According to HSE06 hybrid DFT, nitrogen on the gallium site in wurtzite GaN [P6$_{3}$mc] (charge +1, spin 1/2, about C3v symmetry, nucleus: N with 3 N at 1.45 Å, part of the defect and with the most spin) has an a$_{iso}$(¹⁴N) of 111 MHz, a dipolar hyperfine coupling T of ¹⁴N (A∥ = A$_{iso}$ + 2T) of 29.9 MHz, a quadrupolar coupling constant C$_{Q}$ for nitrogen-14 of -4.96 MHz, an EFG asymmetry parameter η of 0.00, a N↑ − N↓ in the atom's Voronoi cell of 0.474 electrons and an atomic s spin population ρ$_{s}$ (PAW sphere) of 0.041 electrons.
At the HSE06 hybrid DFT level, a silicon interstitial in beta-Si$_{3}$N$_{4}$ [P6$_{3}$/m] (charge -1, spin 1/2, about Cs symmetry, nucleus: N with 3 Si at 1.74 to 1.76 Å, 3.07 Å from the atom with the most spin, mean of 2 alike) shows an a$_{iso}$(¹⁴N) of 3.61 MHz, a dipolar hyperfine coupling T of ¹⁴N (A∥ = A$_{iso}$ + 2T) of 0.88 MHz, a quadrupolar coupling constant C$_{Q}$ for nitrogen-14 of -2.42 MHz, an EFG asymmetry parameter η of 0.03, a N↑ − N↓ in the atom's Voronoi cell of 0.023 electrons and an atomic s spin population ρ$_{s}$ (PAW sphere) of 0.001 electrons.